Simulation summary

Compound  Space group  System  Method  Remark  Result
Cu3Si  I4/mmm  (101) surface, ending in half a plane of Cu over Cu, Cu and Si  r2SCAN  -  isotropic part of the surface stress tensor (positive for tension) 0.4 N/m
Y1.3Sc0.7Si2O7  C2/m, #12  disordered solid solution  r2SCAN  The cell didn't keep the structure that is given, since the atoms of one kind of site moved 0.11 Å together, so its values are those of a distorted form  formation enthalpy -3.5 eV/atom
SrLaInO4  Pca21  La vacancy  r2SCAN with HSE06 band edges  -  unpaired-electron count n_unp at a net charge of +3 0.00; unpaired-electron count n_unp at a net charge of +1 0.00; unpaired-electron count n_unp at a net charge of 0 1; unpaired-electron count n_unp at a net charge of -1 0.00; unpaired-electron count n_unp at a net charge of -2 1; unpaired-electron count n_unp at a net charge of -3 0.00
(100)-oriented Y2MnS4 surface  Cmc21, #36  terminated by Y2MnS4 over Y2MnS4  r2SCAN  -  position of filled surface states above the valence band edge 0.15 eV; isotropic part of the surface stress tensor (positive for tension) 0.6 N/m
KAsOF4  P21/c  (001) surface, ending in 2 F over KF  r2SCAN  -  calculated surface band gap 5.00 eV
(001)-oriented CuAu-ordered Ga0.5Al0.5N surface  P-4m2, #115  terminated by half a plane of Ga over N  r2SCAN  -  E_surf 3.4 J m-2
Li3SbO4  P2/c, #13  Si(Sb) center  r2SCAN with HSE06 band edges  -  ZPL (e⁻ capture at q = 0) 3.45 eV; reorganization energy for electron capture by the q = 0 defect 1.64 eV; avg. phonon energy (e⁻ capture at q = 0) 71 meV; lower bound on the electron–phonon coupling strength (Huang–Rhys S) for electron capture at defect charge 0 23.1; classical electron capture barrier ΔE_b (initial charge 0) 0.50 eV; vertical emission energy for radiative electron capture by the 0 state 1.81 eV
(010)-oriented Li5TaO5 surface  C2/m, #12  terminated by Li5TaO5 over Li5TaO5  r2SCAN  -  E_surf 0.8 J m-2
LaNiBN  P4/nmm, #129  Zr at infinite dilution  r2SCAN  it replaces La; with a chemical potential of -0.74 eV for the replaced atom  enthalpy of solution from the pure element -0.16 eV
Sn3O4  P21/c, #14  O vacancy hopping, ion charge: -2, path: the easiest  r2SCAN+rVV10 on a learned potential's paths  -  diffusion barrier 0.76 eV
KVO2(SO4)·3H2O  P21  (001) surface, ending in OH over O  r2SCAN  -  E_surf 0.2 J m-2
WS2  P-6m2, #187  S(W) center, 2h (1/3, 2/3, z) site with z = 0.32  r2SCAN+rVV10 with HSE06 band edges  further charges may be stable  (0/-) charge transition level above the VBM 0.92 eV; (0/-) charge transition level below the CBM 0.76 eV; (-/2-) charge transition level above the VBM 1.31 eV; (-/2-) charge transition level below the CBM 0.37 eV